hydroxylated m-HfO2(-111) (2.3 terminal OH/nm², 2.3 bridging OH/nm²), reaction C4H9S* + H* → BuSH at a full inhibitor layer of butanethiol (bound by BuSH + OH* → C4H9S* + H2O; 3.8 per nm²), 1.31 nm² supercell by transition-state theory on ωB97M-V//r2SCAN+rVV10 (remark: r2SCAN+rVV10 missed its lab check on layers' densities and losses; the loss may only thin the layer; the saddle may be that of another motion) => log10 of the site-normalised net rate (s⁻¹) at 150 °C, parallel reactions not considered -4.6, log10 of the site-normalised net rate (s⁻¹) at 250 °C, parallel reactions not considered -0.2, log10 of the site-normalised net rate (s⁻¹) at 350 °C, parallel reactions not considered 2.8, log10 of the site-normalised net rate (s⁻¹) at 450 °C, parallel reactions not considered 4.9